Computed values

| Crystal | Symmetry | System | Theory | Remark | γ$_{surf}$ [J/m^2] |
|---|---|---|---|---|---|
| Sr$_6$Pt$_2$Au | P$\bar{3}$1m | (10$\bar{1}$0) facet, 12.9 Å film | r²SCAN | - | 0.7 |
| CdHgSSe | Pmn2$_1$ | (100) facet, 6.3 Å film | HSE06 | - | 0.2 |
| Ti$_2$Mo$_3$ | R$\bar{3}$m | (11$\bar{2}$0) facet, 6.6 Å film | r²SCAN+SOC | - | 2.6 |
| lanthanum vanadate (LaVO$_4$) | P4/nbm | (100) facet, 8.6 Å film | MS-B86bl | doubtful: it includes the strain energy of another functional's geometry | 0.3 |
| SrCoNi$_2$ | R$\bar{3}$m | (11$\bar{2}$0) facet, 4.0 Å film | LDA | - | 2.0 |
| Ca$_2$Pd$_2$Ag | Immm | (100) facet, 6.7 Å film | r²SCAN+SOC | doubtful: it includes the strain energy of another functional's geometry | 1.0 |
| TaNb$_4$Si$_3$ | I4/mcm | (101) facet, 9.0 Å film | BEEF-vdW | doubtful: it includes the strain energy of another functional's geometry | 2.3 |
| Au$_2$AgZn | R$\bar{3}$m | (11$\bar{2}$0) facet, 7.2 Å film | r²SCAN | - | 1.0 |
| Zr$_5$RhZn$_4$ | P4/mmm | (110) facet, 9.4 Å film | r²SCAN | - | 1.8 |
| Ag$_2$S$_3$ | Fdd2 | (100) facet, 9.0 Å film | PET-MAD-S 1.6 (machine-learned potential) | - | 0.4 |
| IrPt$_8$ | I4/mmm | (110) facet, 17.6 Å film | vdW-DF2 | doubtful: it includes the strain energy of another functional's geometry | 1.3 |
| La2Rh3Ge | P63/mmc | (10-10) surface, 9.7 Å film | rev-vdW-DF2 | doubtful: it includes the strain energy of another functional's geometry | 1.4 |
| Mn$_2$PtNi$_9$ | P$\bar{3}$m1 | (0001) facet, 12.3 Å film | r²SCAN | doubtful: it includes the strain energy of another functional's geometry | 2.1 |
| GaBAs$_2$ | P3m1 | (11$\bar{2}$0) facet, 14.6 Å film | PBEsol+D3(BJ) | doubtful: it includes the strain energy of another functional's geometry | 0.7 |
| Hg$_2$Zn$_3$S$_4$Se | I$\bar{4}$m2 | (100) facet, 5.9 Å film | HSE06 | - | 0.4 |
| CaMgIn | Pnma | (100) facet, 7.7 Å film | PET-OMat-S (machine-learned potential) | - | 0.7 |
| Y6BiSe5 | C2/m | (010) surface, 12.3 Å film | HISS | doubtful: it includes the strain energy of another functional's geometry | 0.9 |
| Sr$_2$Cu$_2$ZnO$_2$S$_2$ | I4/mmm | (100) facet, 7.9 Å film | HSE06 | - | 0.8 |
| calcium peroxide (CaO$_2$) | C2/c | (010) facet, 5.3 Å film | HISS | doubtful: it includes the strain energy of another functional's geometry | 1.5 |
| CuSn2 | Fm-3m | (111) surface, 11.1 Å film | PET-OMAD-S (machine-learned potential) | - | 0.5 |
| CoPt2Ni3 | P3m1 | (11-20) surface, 5.3 Å film | r²SCAN | - | 2.1 |
| Mg$_2$Cd$_2$S$_3$Se | Cm | (010) facet, 4.1 Å film | HSE06 | - | 0.4 |
| Pt$_7$Cu$_4$ | P$\bar{1}$ | (010) facet, 13.8 Å film | HSE06 | doubtful: it includes the strain energy of another functional's geometry | 1.9 |
| Pb$_6$STe$_5$ | P$\bar{3}$m1 | (10$\bar{1}$0) facet, 11.7 Å film | r²SCAN | - | 0.4 |
| Sc$_4$ZrRh | C2/m | (110) facet, 12.6 Å film | PBEsol | - | 1.6 |
| AuIn4Sb | R-3m | (11-20) surface, 9.2 Å film | PBEsol | - | 0.5 |
| HfSnS3Se | Imm2 | (110) surface, 15.6 Å film | r²SCAN | - | 0.4 |
| MgCd2S3 | Immm | (010) surface, 10.7 Å film | WC | doubtful: it includes the strain energy of another functional's geometry | 0.4 |
| scandium tantalate (ScTaO$_4$) | P2$_1$ | (001) facet, 15.4 Å film | PBEsol | - | 1.8 |
| AgAs$_2$ | P2$_1$/c | (110) facet, 11.9 Å film | r²SCAN | doubtful: it includes the strain energy of another functional's geometry | 0.6 |
| Zr$_5$Ru | P4/mmm | (110) facet, 6.9 Å film | r²SCAN | - | 1.6 |
| stannite Cu2HgGeTe4 | I-42m | (100) surface, 12.3 Å film | PBEsol | - | 0.5 |